| Formula | Case | Method | Remark | Result |
|---|---|---|---|---|
| F-bearing amorphous Al2O3, rearranged | one impact of a neutral 35 eV Ar atom, incident along the normal, aimed at a point 0.1 Å from the highest atom, which is F, on a line that passes 0.07 Å from F 1.3 Å above the top and 0.98 Å from Al at the top, slab at 0 K | r2SCAN+rVV10 on r2SCAN geometries | not checked against measurements; one trajectory, not a mean; a learned potential made the glass | total-energy difference, final state (relaxed slab, departed species at rest) minus initial state (undisturbed slab, free projectile) 1.58 eV |
| free-standing single-layer hexagonal BN | one impact of a neutral 5 eV O atom, incident along the normal, on a line that passes 0.71 Å from B at the top and 0.73 Å from N at the top, slab at 0 K | r²SCAN | not checked against measurements; one trajectory, not a mean | lasting ΔE: relaxed slab with O and whatever it lost, at rest, minus pristine slab and free O -1.25 eV |
| pristine W(100) | one impact of a neutral 15 eV He atom, incident along the normal, on a line that passes 1.16 Å from W at the top and 1.63 Å from W at the top, slab at 0 K | PBEsol on r2SCAN geometries | not checked against measurements; one trajectory, not a mean; too near zero to tell its sign | total-energy difference, final state (relaxed slab, departed species at rest) minus initial state (undisturbed slab, free projectile) -0.11 eV |
| fluorinated monoclinic HfO2(-111), with 18.3 F per nm² | one impact of a neutral 50 eV Xe atom, incident along the normal, aimed at a point 0.1 Å from the highest Hf atom, on a line that passes 0.54 Å from F 1.8 Å above the top and 0.10 Å from Hf at the top, slab at 0 K | RPBE on r2SCAN geometries | not checked against measurements; a longer run might end differently; one trajectory, not a mean; too near zero to tell its sign | total-energy difference, final state (relaxed slab, departed species at rest) minus initial state (undisturbed slab, free projectile) 0.11 eV |
| bare silicon (100) with p(2×2) dimer buckling | one impact of a neutral 50 eV Ar atom, incident along the normal, on a line that passes 1.31 Å from Si 0.7 Å below the top and 0.90 Å from Si 1.4 Å below the top, slab at 0 K | r²SCAN | not checked against measurements; the slab is thin for this impact; not converged with the k-mesh; one trajectory, not a mean | total-energy difference, final state (relaxed slab, departed species at rest) minus initial state (undisturbed slab, free projectile) 8.06 eV |
| amorphous Si3N4 with NH2 and NH (rearranged configuration) | one impact of a neutral 25 eV Ne atom, incident along the normal, aimed at a point 0.1 Å from the highest Si atom, on a line that passes 0.60 Å from H 0.7 Å above the top and 0.66 Å from N at the top, slab at 0 K | PBEsol on r2SCAN geometries | not checked against measurements; a longer run might end differently; one trajectory, not a mean; a learned potential made the glass | total-energy difference, final state (relaxed slab, departed species at rest) minus initial state (undisturbed slab, free projectile) 6.29 eV |
| (2×1)-reconstructed Si0.5Ge0.5(100) surface with every dimer atom capped by a single Cl | one impact of a neutral 25 eV Xe atom, incident along the normal, on a line that passes 0.53 Å from Cl 2.0 Å above the top and 1.22 Å from Ge at the top, slab at 0 K | r2SCAN+rVV10 on r2SCAN geometries | not checked against measurements; a longer run might end differently; the slab is thin for this impact; one trajectory, not a mean | total-energy difference, final state (relaxed slab, departed species at rest) minus initial state (undisturbed slab, free projectile) 4.73 eV |
| pristine Ru(0001) | one impact of a neutral 75 eV Ar atom, incident along the normal, on a line that passes 0.77 Å from Ru at the top and 1.30 Å from Ru 2.0 Å below the top, slab at 0 K | RPBE on r2SCAN geometries | not checked against measurements; not converged with the k-mesh; one trajectory, not a mean | total-energy difference, final state (relaxed slab, departed species at rest) minus initial state (undisturbed slab, free projectile) 6.20 eV |
| GaN(0001) with θ(Cl) = 3/4 ML, 1 ML being one per top Ga | one impact of a neutral 25 eV Ar atom, incident along the normal, aimed at a point 0.1 Å from the highest atom, which is Cl, on a line that passes 0.13 Å from Cl 2.1 Å above the top and 0.40 Å from Ga at the top, slab at 0 K | PBEsol on r2SCAN geometries | not checked against measurements; one trajectory, not a mean; too near zero to tell its sign | total-energy difference, final state (relaxed slab, departed species at rest) minus initial state (undisturbed slab, free projectile) 0.04 eV |
| amorphous SiO2 (1.4 free OH nm⁻²) | one impact of a neutral 35 eV Ar atom, incident along the normal, on a line that passes 0.34 Å from O 0.6 Å below the top and 1.46 Å from Si 1.2 Å below the top, slab at 0 K | r2SCAN+rVV10 on r2SCAN geometries | not checked against measurements; one trajectory, not a mean; a learned potential made the glass | lasting ΔE: relaxed slab with Ar and whatever it lost, at rest, minus pristine slab and free Ar 2.51 eV |